First-principles data

Calculations on ZrRuP2 (space group C2/m, No. 12) with r2SCAN+rVV10 yield a density ρ of 6.74 g/cc, an E_hull (compound itself excluded from the hull) of 288 meV atom⁻¹, an E_coh per atom of 5.77 eV per atom and a Fermi-level density of states of 0.15 per eV per atom. Calculations on iridium monoboride (space group I4_1md, No. 109) with r2SCAN yield a density ρ of 15.92 g/cc, an E_hull (compound itself excluded from the hull) of 42 meV atom⁻¹, an E_coh per atom of 6.88 eV per atom and a Fermi-level density of states of 0.36 per eV per atom. With r2SCAN, we obtain for Cu4MoO5 (space group P42nm) a density ρ of 5.48 g/cc, an E_hull (compound itself excluded from the hull) of 42 meV atom⁻¹ and an E_coh per atom of 4.64 eV per atom. With r2SCAN, we obtain for TiNiGe (space group R3m) a density ρ of 6.85 g/cc, an E_hull (compound itself excluded from the hull) of 34 meV atom⁻¹ and a Fermi-level density of states of 0.09 per eV per atom. In the lab, TiNiGe (NiTiSi type, Pnma) shows a density of 7.11 g/cm³ (293 K, X-ray density, X-ray diffraction). With r2SCAN+rVV10, we obtain for Nb3InBi (space group I4mm, No. 107) a density ρ of 10.06 g/cc, an E_hull (compound itself excluded from the hull) of 193 meV atom⁻¹, an E_coh per atom of 5.00 eV per atom and a Fermi-level density of states of 0.59 per eV per atom. Calculations on Sr3In2N4 (space group C2/c, No. 15) (nonmagnetic calculation) with r2SCAN yield a density ρ of 5.69 g/cc and an E_coh per atom of 3.79 eV per atom. Calculations on BaSiBi (space group C2/m, No. 12) with r2SCAN yield a density ρ of 6.08 g/cc, an E_hull (compound itself excluded from the hull) of 83 meV atom⁻¹, an E_coh per atom of 3.64 eV per atom and a Fermi-level density of states of 0.16 per eV per atom. Calculations on TcMn2Os (space group Pmm2, No. 25) (nonmagnetic calculation) with r2SCAN yield a density ρ of 13.40 g/cc, an E_coh per atom of 4.96 eV per atom and a Fermi-level density of states of 1.03 per eV per atom.